| Compound | Symmetry | System | Theory | Remark | Result |
|---|---|---|---|---|---|
| melilite-type Ba₂MgGe₂O₇ | - | antisite Ge on the Mg sublattice, at the chemical potential limit most favorable to the defect | r²SCAN with HSE06 band edges | further charges may be stable | formation energy (EF = Eg/2) -0.72 eV |
| HfO₂(101) (P4₂/nmc) on a Sb₂TeSe₂(0001) (R3m) substrate | - | - | r²SCAN+rVV10 | - | dipole potential step across the interface 0.20 eV |
| tetragonal MgHf₂MnIr₂Al₂ | P-4m2, no. 115 | - | r2SCAN meta-GGA | - | Hf-site field-gradient asymmetry parameter 0.87 |
| monoclinic Y₂Ir₂Cu intermetallic | C2/c, no. 15 | - | r2SCAN meta-GGA | - | EFG Vzz (Ir) -36.0 ×10²¹ V/m²; Ir-site field-gradient asymmetry parameter 0.55; magnitude of the Ir quadrupole coupling constant 710 MHz; highest-frequency Ir NQR line 372 MHz |
| monoclinic AuGe₅Te₄ | Cm, no. 8 | - | r²SCAN+rVV10 | - | EFG Vzz (Au) -12.7 ×10²¹ V/m²; Au-site field-gradient asymmetry parameter 0.07; magnitude of the Au quadrupole coupling constant 168 MHz; highest-frequency Au NQR line 84.1 MHz |
| RhPt2Cu | P4/mmm | - | r²SCAN+SOC | - | magnetocrystalline anisotropy K -0.010 MJ/m³; magnetocrystalline anisotropy energy -0.0035 meV per magnetic atom |
| cubic Fe₂CrAl intermetallic | Fm-3m, no. 225 | - | r²SCAN+SOC | - | orbital moment per Fe atom (M ∥ c) 0.052 Bohr magnetons; orbital moment per Cr atom (M ∥ c) -0.011 Bohr magnetons; Fe orbital moment for magnetization along the a axis 0.049 Bohr magnetons; Cr orbital moment for magnetization along the a axis -0.009 Bohr magnetons |
| tetragonal Ti₂FePt intermetallic | P4/mmm, no. 123 | - | r2SCAN meta-GGA | - | EFG Vzz (Pt) -17.0 ×10²¹ V/m²; Pt-site field-gradient asymmetry parameter 0.00 |
| monoclinic Ba₂SrWO₆ (barium strontium tungsten oxide) | C2/m, no. 12 | vacancy on the O sublattice, Wyckoff 8j, x = 0.04, y = 0.27, z = 0.32 | DD-RSH-CAM | further charges may be stable | (+1/0) donor level below the conduction band 0.89 eV |
| tetragonal VCr₂Pd₉ intermetallic | P4/mmm, no. 123 | - | r²SCAN+SOC | - | magnetocrystalline anisotropy K 0.57 MJ/m³; magnetocrystalline anisotropy energy 0.21 meV per magnetic atom |
| CsPbCl₃(110) (Pm-3m) covered by PtO₂(100) (Pnnm) | - | - | r²SCAN+rVV10 with HSE06 band edges | this method missed its lab check | conduction band offset Ec(PtO₂) − Ec(CsPbCl₃) -0.44 eV |
| tetragonal MnRh₄Ga₅ intermetallic | P4/mmm, no. 123 | - | r²SCAN+SOC | - | orbital moment per Mn atom (M ∥ c) 0.027 Bohr magnetons; Mn orbital moment for magnetization along the a axis 0.007 Bohr magnetons |